First-principles data

Interstitial Mo in 4H-SiC [P63mc] (4H polytype, charge +3, spin 3/2, about C3v symmetry, nucleus: Si with 4 C at 1.84 to 1.99 Å and 1 Mo at 2.55 Å, 2.55 Å from the atom with the most spin, mean of 3 alike) was studied in DD-PBE0 on HSE06 geometries (remark: the ground state is unsure; the isotropic part lacks core polarization), where its ²⁹Si isotropic hf coupling (A$_{xx}$ + A$_{yy}$ + A$_{zz}$)/3 equals 3.99 MHz and its b(²⁹Si) (A∥ = a + 2b) equals 0.09 MHz.